At the HSE06-D3(BJ)//r²SCAN+rVV10 level, the reaction O-[C5H13O2Si]* + Hf(MeCp)2Me(OMe) → O-Hf(MeCp)2(OMe)* + [C5H13O2Si]Me (Hf(MeCp)2Me(OMe) = methoxo(methyl)bis(methylcyclopentadienyl)hafnium) at a full inhibitor layer of trimethoxy(propyl)silane (bound by Si(nPr)(OMe)3 + H* → SiC5H13O2* + CH4O; 2.8 per nm²) on amorphous SiO2 with 4.1 OH per nm² (1.45 nm² cell) (remark: not checked against measurements; from a constrained structure, not a true saddle; one patch of a glass that a learned potential made; the slab has a lower form) shows a transition-state energy referenced to the reactants at infinite separation of 3.36 eV and an activation barrier relative to the adsorbed state of 4.11 eV. According to r2SCAN meta-GGA, an Ag interstitial defect in monoclinic hafnia (P2₁/c) (in the lowest form on its migration path) (remark: a rival form or path lies close; the supercell may bias an open shell's anisotropy; not checked against measurements) has a minimum principal component of the elastic dipole tensor, charge state +2, Fermi level at the valence band maximum (positive for expansion) of 6.7 eV, a middle of the three eigenvalues of the elastic dipole P, charge state q = +2, Fermi level pinned at the VBM, P > 0 for expansion of 17.3 eV and a maximum eigenvalue of the elastic dipole tensor P_ij for q = +2 and E_F = E_VBM (positive = expansive) of 20.0 eV. At the PBE0-D3(BJ) on r²SCAN+rVV10 geometries level, the reaction Si-O + HF → Si-F + H-O of one molecule with one Si-O bond in Si₂₇C₁₈O₄₅H₅₄ model of porous organosilicate glass (SiCOH) with two methyls for every three silicon atoms (mean over 3 typical bonds) (remark: the same calculation in r2SCAN+rVV10 missed its lab check on reaction energies; the glass is a bond-switching model) shows a net reaction energy E_rxn (reference: molecule in vacuum and empty glass matrix, negative values favorable) of -0.18 eV. At the PBE0-D3(BJ)/SMD//B3LYP-D4 level, the aqueous cleavage of the Mo-O bond of MoO2(OH)-OMoO2OH (a cluster model of MoO3) by H3PO4 (3 further explicit waters, etchant at 1 mol/L, a path on which the metal first binds the new group) (remark: this method missed its lab check; includes the metal's uptake of water; the metal may hold too few waters; forms with a further bridge, which can be much lower, were left out) shows a ΔG of the reactant complex vs. separated reactants (25 °C) of -17.6 kJ mol⁻¹, a Gibbs free energy of the first transition state (Mo-O bond formation) relative to the separated reactants at 25 °C of 2.1 kJ mol⁻¹, a G_rel of the intermediate after coordination of a new non-water ligand to the metal and before bond cleavage (25 °C, reference: separated reactants) of -6.0 kJ mol⁻¹, a G_rel(TS2) at 25 °C (Mo–O bond rupture, isolated reactants = 0) of 10.8 kJ mol⁻¹ and a G(product complex) − G(separated reactants) at 25 °C of -3.1 kJ mol⁻¹. At the r²SCAN+rVV10 level, Cd adatom on freestanding O-doped divacancy graphene with 4 O atoms substituted at the vacancy edge (where it lands, in a periodic sheet of 70 atoms) shows a vacuum level on the atom's side minus Fermi level of 4.11 eV. At the HSE06 hybrid DFT level, a P interstitial defect in ordered Hf₀.₅Zr₀.₅O₂ (P2₁) (an ordered alloy) (remark: a lower state may be missing; the guest may have taken a host atom's site; this method missed its lab check) shows a lowest stable charge state of -3 e. According to r²SCAN+rVV10, the band of the torsion of SiH bonded to Ge (mixed with the bend of H bonded to Ge and Si; one mode per cell) at the reacting site after the step SiH3* → SiH* + H2(g) (at two bonded surface atoms (Ge-SiH3 and Ge-H)) on otherwise H-covered Ge(110) (1.4 nm² cell) (remark: the product may have lower forms) has a contribution of the assigned motion to the band of 73 %. At the transition-state theory on CCSD(T)//PBE0-D3(BJ) level, the gas-phase reaction BCl2(OiPr) → BHCl2 + Me2CO (remark: not checked against measurements) shows a log10 k∞ (s⁻¹) at 200 °C of -10.8, a log10 k∞ (s⁻¹) at 300 °C of -6.6 and a log10 k∞ (s⁻¹) at 400 °C of -3.6. At the transition-state theory on HSE06-D3(BJ)//r²SCAN+rVV10 level, MoCl5 adsorbed on a full inhibitor layer of dichlorodimethylsilane (bound by SiMe2Cl2 + H* → SiC2H6Cl* + HCl; 2.6 per nm²) on a-Si₃N₄ surface bearing 4.3 NH₂ groups and 4.3 NH groups per nm² (1.16 nm² cell, gas at 10 Pa) (remark: not checked against measurements; its electronic state is in doubt; one patch of a glass that a learned potential made; the slab has a lower form; with estimated vibrations) shows a lg θ_eq for molecular adsorption at 400 °C, with no reactions considered of -9.2. At the r²SCAN with a full core hole level, an O atom (neighbours Ga at 1.83 Å (which has 4 O), Zn at 1.91 Å (3 O), In at 2.14 Å (6 O)) in low-density amorphous InGaZnO₄ (5.24 g/cm³) (defect-free, quenched sample 3, 1 eV broadening, energy scale calibrated to ZnO's measured peak) (remark: not checked against measurements; a learned potential made the glass) shows an O K-edge XANES peak height (absolute cross section, peak 1 of 2) of 1.12 Mb and a σ_peak (O K-edge, 2nd of 2 peaks) of 0.77 Mb. At the transition-state theory on r²SCAN+rVV10 level, one Xe atom in a-BN (sp²) (at one cell's bottleneck, in a ring of 7 B and 7 N atoms, centred 0.94 Å from the nearest atom of the undisturbed glass, closest contact Xe to N 2.58 Å) (remark: not checked against measurements; the glass is a bond-switching model; bonds of the glass change; uncertain by an order of magnitude or more; a real film may be far more permeable) shows a log₁₀[P/(mol m⁻¹ s⁻¹ Pa⁻¹)] (that cell, dilute gas, 25 °C) of -143.5, a log₁₀[P/(mol m⁻¹ s⁻¹ Pa⁻¹)] (that cell, dilute gas, 200 °C) of -95.9 and a log₁₀[P/(mol m⁻¹ s⁻¹ Pa⁻¹)] (that cell, dilute gas, 400 °C) of -71.8. At the ωB97X-D3(BJ) level, gaseous AlMe2Br⁺ (doublet, cation of: bromodimethylaluminium) shows a shortest distance from the central aluminum atom to a ligand carbon atom of 1.926 Å, a longest Al–C distance from the central atom to a ligand of 2.236 Å, an interatomic distance d(Al-Br) of 2.177 Å, a θ_min(Br–Al–C) of 107 deg, a largest Br–Al–C bond angle of 147 deg and a C-Al-C bond angle of 106 deg.